Calculated properties

Task: estimate the rev-vdW-DF2 result for CH3C(C)CH on Ru(0001) with 2.0 preadsorbed CN per nm² (1.02 nm² cell).
Answer: shortest bond from adsorbate C to surface Ru 1.99 Å, longest C-C bond length within the adsorbate 1.50 Å and longest C-H bond length within the adsorbate 1.11 Å